Calculated properties

According to DFT (PBEsol), cubic TiPtSi (space group F4̄3m, #216) has a modulus of rigidity of 74 GPa and an E-modulus of 195 GPa.
According to DFT (r2SCAN), orthorhombic Sc₃CO₂ (space group Cmcm, #63) has a modulus of rigidity of 104 GPa and an E-modulus of 258 GPa.
At the r2SCAN+rVV10 level, tetragonal dicesium sulfide (space group I4/mcm, #140) shows a modulus of rigidity of 8 GPa and an E-modulus of 20 GPa.
According to DFT (r2SCAN), rhombohedral Ir₈O (space group R3̄m, #166) has a modulus of rigidity of 143 GPa and an E-modulus of 367 GPa.
According to DFT (r2SCAN), monoclinic BiAs₃O₉ (space group Cc, #9) has a modulus of rigidity of 12 GPa and an E-modulus of 31 GPa.
At the r2SCAN+rVV10 level, monoclinic K₂H₆C₃(HCO₃)₂ (space group C2/c, #15) shows a modulus of rigidity of 10 GPa and an E-modulus of 27 GPa.
According to DFT (r2SCAN), lambda-ditantalum pentoxide (space group Pbam, #55) has a modulus of rigidity of 95 GPa and an E-modulus of 246 GPa. When Ta2O5 (amorphous) is measured, the Young's modulus is 140 GPa (500 nm thick deposited film, nanoindentation). When Ta2O5 (phase not stated) is measured, the shear modulus is 58 GPa (effective C44 of textured sputtered film, surface acoustic waves).
At the DFT (r2SCAN) level, RbZr4O2N3 (space group R-3m) shows a modulus of rigidity of 99 GPa and an E-modulus of 247 GPa.
At the r2SCAN+rVV10 level, monoclinic KNaBiS₂ (space group Pc, #7) shows a modulus of rigidity of 8 GPa and an E-modulus of 21 GPa.
According to r2SCAN+rVV10, monoclinic YInS₂ (space group C2/m, #12) has a modulus of rigidity of 20 GPa and an E-modulus of 52 GPa.
According to DFT (r2SCAN), hexagonal Co₂Ir₅Zn (space group P6̄m2, #187) has a modulus of rigidity of 151 GPa and an E-modulus of 386 GPa.
According to DFT (r2SCAN), CsGe (space group P-43n) has a modulus of rigidity of 6 GPa and an E-modulus of 15 GPa.
At the DFT (r2SCAN) level, tetragonal SrCu₂SiS₄ (space group I4̄2m, #121) shows a modulus of rigidity of 23 GPa and an E-modulus of 62 GPa.
According to DFT (r2SCAN), orthorhombic ScHfC (space group Pnma, #62) has a modulus of rigidity of 74 GPa and an E-modulus of 186 GPa.
According to DFT (r2SCAN), C40 tantalum digermanide has a modulus of rigidity of 118 GPa and an E-modulus of 284 GPa.
At the r2SCAN+U level, monoclinic Zn₂NiFe₃O₈ (space group C2/m, #12) shows a modulus of rigidity of 72 GPa and an E-modulus of 191 GPa.
According to DFT (r2SCAN), monoclinic CsTaAs₂ (space group C2/c, #15) has a modulus of rigidity of 6 GPa and an E-modulus of 15 GPa.
At the DFT (r2SCAN) level, RbHf2TaN4 (space group P63mc) shows a modulus of rigidity of 100 GPa and an E-modulus of 250 GPa.
According to DFT (r2SCAN), sillenite-type Bi₁₂TiO₂₀ has a modulus of rigidity of 32 GPa and an E-modulus of 81 GPa.
According to DFT (r2SCAN), hexagonal NaTa₂N₃ (space group P6₃/mmc, #194) has a modulus of rigidity of 111 GPa and an E-modulus of 278 GPa.
According to DFT (PBEsol), monoclinic ZrTa₂C₃ (space group C2/m, #12) has a modulus of rigidity of 218 GPa and an E-modulus of 530 GPa.
At the r2SCAN+U level, Li3FeAl2O6 (space group Pna21) shows a modulus of rigidity of 53 GPa and an E-modulus of 134 GPa.
At the r2SCAN+rVV10 level, orthorhombic Si₂OTeF₄ (space group Cmcm, #63) shows a modulus of rigidity of 11 GPa and an E-modulus of 27 GPa.
At the DFT (r2SCAN) level, A15 Ta₃Sn shows a modulus of rigidity of 39 GPa and an E-modulus of 110 GPa.
At the DFT (r2SCAN) level, tetragonal Zr₃Si₄Se (space group I4̄m2, #119) shows a modulus of rigidity of 90 GPa and an E-modulus of 217 GPa.
At the DFT (r2SCAN) level, AgSbTeO6 (space group P-31c) shows a modulus of rigidity of 28 GPa and an E-modulus of 77 GPa.
At the DFT (LDA) level, Sc3Zr6C8 (space group P1) shows a modulus of rigidity of 135 GPa and an E-modulus of 325 GPa.
According to DFT (r2SCAN), tetragonal CaYPt₂Sb₂ (space group P4̄m2, #115) has a modulus of rigidity of 39 GPa and an E-modulus of 102 GPa.
At the DFT (r2SCAN) level, monoclinic BeSiAsP (space group Cc, #9) shows a modulus of rigidity of 70 GPa and an E-modulus of 167 GPa.
At the DFT (r2SCAN) level, orthorhombic La₂PdGa (space group Pmmn, #59) shows a modulus of rigidity of 20 GPa and an E-modulus of 54 GPa.
At the DFT (r2SCAN) level, triclinic Ir₆Pt₂B₈IBr₂ (space group P1̄, #2) shows a modulus of rigidity of 23 GPa and an E-modulus of 59 GPa.
According to DFT (r2SCAN), tetragonal InGaAl₂Sb₄ (space group I4̄2m, #121) has a modulus of rigidity of 30 GPa and an E-modulus of 76 GPa.